Calculated properties

| Compound | Space group | Theory | Result |
|---|---|---|---|
| Ga5N2As3 | I-4m2 | HSE | calculated smallest valence-to-conduction band gap at the same k-point 0.844 eV |
| half-Heusler ScAuSn | F-43m | HSEsol | calculated band-gap energy 0.30 eV |